- amorphous oxide of Ga and Zn in the atomic ratio 1:5, O atom (bonded to 1 Ga and 3 Zn; 3.17 Å from the defect) at an O vacancy holding one H (charge +1; as H on metal; the missing O was bonded to 1 Ga and 3 Zn; nearest metals Ga at 1.7 Å, Zn at 2.0 Å, Zn at 2.3 Å, Zn at 2.4 Å and Zn at 3.4 Å): LAK on r²SCAN geometries (remark: such values missed their lab check; a learned potential made the glass) quadrupole coupling C_Q of ¹⁷O 2.89 MHz
- gas-phase silylation Pt(CH3)2(COD) + SiH2Cl2 → Pt(SiHCl2)(CH3)(COD) + CH4, cod: 1,5-cyclooctadiene: transition-state theory with Eckart tunneling on r²SCAN-D4//ωB97X-D3(BJ) (remark: not checked against measurements) log10 of the rate constant in cm³ molecule⁻¹ s⁻¹ (100 °C, high-pressure limit) -22.9, log10 of the rate constant in cm³ molecule⁻¹ s⁻¹ (200 °C, high-pressure limit) -21.4, log10 of the rate constant in cm³ molecule⁻¹ s⁻¹ (300 °C, high-pressure limit) -20.5, log10 of the rate constant in cm³ molecule⁻¹ s⁻¹ (400 °C, high-pressure limit) -19.8
- anatase-phase TiO2/ZrO2 superlattice with (100) interfaces, 2/2 period, free-standing, P2/c, a, b, c of the ideal anatase parent cell: DFT (PBEsol) (remark: not checked against measurements) lattice constant a 3.850 Å, lattice constant b 3.936 Å, lattice constant c 10.183 Å, volume per formula unit 38.57 Å³, largest deviation of a cell angle from 90° 1.2 degrees
- amorphous Ta75Si25 with one added In atom, geometry-optimized from the largest cavities, site average: r2SCAN meta-GGA (remark: a learned potential made the glass) Bader charge of In (at rest) -0.36 e, Bader volume of In (at rest) 18.9 Å³, magnetic moment of In (at rest) 0 μB, distance from In to its nearest atom (at rest) 2.61 Å
- one V atom on free-standing monolayer 1H-WSe2 with a vacancy of one W and three of its Se neighbours (cut from the upper face), where it lands from above: r²SCAN+rVV10 Bader charge of V 1.11 e, Hirshfeld moment of V 0.93 μB, net spin moment 1 μB, shortest V-Se distance 2.39 Å, shortest V-W distance 2.92 Å
- polar orthorhombic (Pca21) Hf0.5Zr0.5O2 with Tb on 6.25% of the cation sites and compensating vacancies on 1.56% of the O sites, stress-free, one quasi-random Hf15Zr15Tb2O63 cell, uniform polarization reversal through the tetragonal structure: DFT (PBEsol) (remark: the same calculation in r2SCAN+rVV10 missed its lab check; real films switch at far lower fields) intrinsic coercive field from the path's steepest slope (forward) 10.4 MV/cm, intrinsic coercive field from the path's steepest slope (backward) 7.9 MV/cm
- reaction Hf(cyclo[C(CH2)CHCHCHCH])(CH3O)(MeCp)(CH3)* → Hf(CH3O)(MeCp)(CH3)* + cyclo[C(CH2)CHCHCHCH]* on Hf/N-terminated HfN(100): harmonic transition-state theory on rev-vdW-DF2 (remark: this method missed its lab check on barriers; an adsorbate's ring lies on the surface, and has nearly left its metal; the saddle has no imaginary mode on a rigid slab) log10 of the forward rate constant in s⁻¹ (200 °C) 9.4, log10 of the forward rate constant in s⁻¹ (300 °C) 10.1, log10 of the forward rate constant in s⁻¹ (400 °C) 10.6
- Si vacancy with added 2 H near the interface of HfO2/SiO2 on Si(001), 3.0 Å inside the Si from interface 1, where its top (001) surface meets SiO2: HSE06 hybrid DFT (remark: one site in one model) net spin moment (charge state -1) 1 μB, largest Hirshfeld spin of one atom, on Si (charge state -1) 0.28 μB
- bare monoclinic HfO2(001), O atom (bonded to C and Si, and to Hf of the surface) of intact adsorbed Si(OEt)4, coverage 0.95 per nm²: r²SCAN ΔSCF on r²SCAN+rVV10 geometries (remark: not checked against measurements; the surface is metastable, as it has a lower form; partly dissociated, with a bond stretched by over 18%; at best metastable, as a reacted form is lower) core-level O 1s binding-energy shift (relative to O bonded to C and Si in gaseous Si(OEt)4) 0.44 eV, initial-state part of the O 1s shift (relative to O bonded to C and Si in gaseous Si(OEt)4) 2.02 eV, final-state (screening) part of the O 1s shift (relative to O bonded to C and Si in gaseous Si(OEt)4) -1.58 eV
- As2Se3 (arsenic triselenide) (space group #12), interstitial Li atom, atoms exchanged with reservoirs of the pure elements: r²SCAN+rVV10 with HSE06 band edges (remark: a lower state may be missing; not checked against measurements) formation energy with Fermi level in mid gap -1.65 eV, most stable charge with Fermi level in mid gap 1 e
- distorted cubic TaN(100) without adsorbates, surface Ta atom (bonded to 5 N, and to 2 C of the adsorbate; 0.6 Å below the adsorbate-free surface's top heavy atom) beside intact adsorbed MgCp2, θ = 0.65 nm⁻²: RPBE ΔSCF on r²SCAN+rVV10 geometries (remark: its lab check passed, but had no case like this; the thin slab distorts; the surface is metastable, as it has a lower form; partly dissociated, with a bond stretched by over 18%; the slab is probably too thin, so it may be 0.4 eV off) core-level Ta 4f7/2 binding-energy shift (relative to the substrate's own line) -0.13 eV
- amorphous oxide of In and Ga in the atomic ratio 1:1, Ga atom (bonded to 4 O at 1.82 to 1.90 Å), quenched structure 7, no defects: r²SCAN with semicore states (remark: such values missed their lab check; a learned potential made the glass) quadrupole coupling C_Q of ⁷¹Ga -15.7 MHz
- rearranged form of amorphous Si3N4 with NH2 and NH, then modified (added HF: 3.4 per nm²), recoil ejection of Si from the surface, kick along the outward normal to the Si atom and not to its ligands, which has 3 Si-N and 1 Si-F bonds to the surface or its ligands and lies 2.02 Å below the highest atom, 1.16 nm² cell at 0 K: r²SCAN molecular dynamics (remark: not checked against measurements; a learned potential made the glass) outward kinetic energy left to the SiF once it has escaped (estimated after a recoil of 19 eV) 0.96 eV
- aqueous cleavage of the Ge-O bond of Ge(GeH3)3-OGeH3 (a cluster model of germanium's native oxide) by H2O2 (keeping its O-O bond), 3 additional explicit waters, etchant concentration 1 mol/L, associative mechanism, alternative to the lowest-energy path located: ωB97M-V/C-PCM//B3LYP-D4 (remark: this method missed its lab check; rough, as a constrained structure stands in for a saddle) Gibbs energy barrier at 25 °C (largest rise from the reactants or any minimum reached first) 133.5 kJ/mol
- transition state of the gas-phase protolysis ScCp3 + N2H4 → Sc(NH2NH)Cp2 + CpH, singlet channel, step 1 out of 2: ωB97X-D3(BJ) magnitude of the imaginary frequency 59 cm-1, total Hirshfeld charge on the first reactant's atoms -0.30 e
- HfZrO4 (HZO) (space group #7), substitutional Sr on the Hf site adjacent to substitutional F on the O site, polar orthorhombic phase, Hf and Zr in alternate (001) planes, charge 0, spin 1/2, on the O site with 2 Hf and 1 Zr at a mean 2.11 Å, about C1 symmetry, nucleus: O with 2 Hf at 2.05 to 2.13 Å and 1 Zr at 2.17 Å, 2.71 Å from the atom with the most spin: DD-PBE0 on HSE06 geometries (remark: this charge is never the stable one; the defect's images may have set the spin's place) isotropic ¹⁷O hyperfine coupling a -4.79 MHz, axial ¹⁷O hyperfine coupling b (A∥ = a + 2b) -5.52 MHz, quadrupole coupling eQVzz/h of ¹⁷O 1.08 MHz, net spin on the atom (in its Voronoi cell) 0.031 electrons
- wurtzite-structure ZnO with 25% of its cation sites occupied by Cd, (0001) layer under equibiaxial strain of -1%, one Zn36Cd12O48 special quasi-random cell, domain-wall-free polarity inversion through the h-BN-like layered structure: DFT (PBEsol) (remark: not checked against measurements) switching barrier 269.9 meV per formula unit, energy of the reversed state relative to the start, with the dopants left in place 0.7 meV per formula unit, spontaneous polarization (half the charge switched along c) 84.1 μC/cm²
- a-Ta2O5 with OH coverage of 4.7 nm⁻², N atom (in C6H18N3Zr; bonded to 2 C and Zr; accepting an H bond from O; one of 3 alike) of the adsorbed product of the step O-H* + Zr(NMe2)4 → O-Zr(NMe2)3* + HNMe2, θ = 0.79 nm⁻²: r²SCAN ΔSCF on r²SCAN+rVV10 geometries (remark: its lab check passed, but had no case like this; one small patch, and a learned potential made the glass; the surface is metastable, as it has a lower form; the product may have lower forms) core-level N 1s binding energy (from the vacuum level of the adsorbate-free surface, calibrated to one measured line) 402.56 eV
- GaN (gallium nitride), substitutional P on the N site adjacent to substitutional Mn on the Ga site, charge +2, spin 1, about C3v symmetry, nucleus: Ga with 4 N at 1.91 to 2.02 Å, 2.96 Å from the atom with the most spin, mean of 3 alike: HSE06 hybrid DFT (remark: the isotropic part lacks core polarization) isotropic ⁶⁹Ga hyperfine coupling a 30.4 MHz, axial ⁶⁹Ga hyperfine coupling b (A∥ = a + 2b) 2.50 MHz
- MgO (magnesium oxide), substitutional B on the Mg site adjacent to substitutional B on the Mg site, charge -1, spin 1/2, about C2v symmetry, nucleus: Mg with 6 O at 1.91 to 2.14 Å, 4.4 Å from the atom with the most spin, mean of 2 alike: DD-PBE0 on HSE06 geometries quadrupole coupling eQVzz/h of ²⁵Mg -14.5 MHz, net spin on the atom (in its Voronoi cell) 0.006 electrons
- rutile titanium dioxide, substitutional Rh on the Ti site, charge +2, spin 3/2, about C2 symmetry, nucleus: Ti with 6 O at 1.80 to 2.19 Å, 3.07 Å from the atom with the most spin, mean of 2 alike: DD-PBE0 on HSE06 geometries (remark: not checked against measurements; the ground state is unsure) quadrupole coupling eQVzz/h of ⁴⁷Ti 20.5 MHz
- amorphous InGaZnO_x (In/Ga/Zn molar ratio 3/2/1), O atom (bonded to 4 In; 2.76 Å from the defect) at an O vacancy with one H 6.8 Å away (charge +1; as H on metal; the missing O was bonded to 2 In, 1 Ga and 1 Zn; the metals nearest to the vacant site are Zn at 1.9 Å, In at 1.9 Å, Ga at 2.3 Å, In at 2.5 Å and In at 3.4 Å): r2SCAN meta-GGA (remark: not checked against measurements; a learned potential made the glass; includes a lasting rearrangement of the glass; without the cell's charged background, about 0.2 eV higher per unit of positive charge; with the core hole its sign may differ) initial-state O 1s binding-energy shift (relative to its element's mean in the defect-free film) -0.27 eV, initial-state O 1s binding-energy shift (relative to the same atom without the defect) 0.22 eV
- Hf(NMe2)4 adsorbed on bare monoclinic ZrO2(001), coverage 0.93 per nm², intact: rev-vdW-DF2//r²SCAN+rVV10 (remark: not checked against measurements; partly dissociated, with a bond stretched by over 18%; the clean slab may have lower forms) adsorption energy (negative if bound) -4.03 eV
- gaseous WCp(CO)(NO), name: carbonyl(cyclopentadienyl)(nitrosyl)tungsten: G0W0@ωB97X-D3(BJ)//ωB97X-D3(BJ) (remark: not checked against measurements; a ground state's spin is unsure) binding energy of occupied level 7 (counted from the highest, with levels of like energy grouped) 14.5 eV, binding energy of occupied level 8 (counted from the highest, with levels of like energy grouped) 14.5 eV, binding energy of occupied level 9 (counted from the highest, with levels of like energy grouped) 14.7 eV, binding energy of occupied level 10 (counted from the highest, with levels of like energy grouped) 14.9 eV, binding energy of occupied level 11 (counted from the highest, with levels of like energy grouped) 14.9 eV, binding energy of occupied level 12 (counted from the highest, with levels of like energy grouped) 15.8 eV